Crystal  Space group  Case  Theory  Surface energy [J/m²]
molybdenum nitride (Mo3N2)  R-3m, #166  (01-12) face  r2SCAN+rVV10  3.16
intermetallic Ag2Zn2Al(112) surface  C2/c, #15  -  r2SCAN  0.85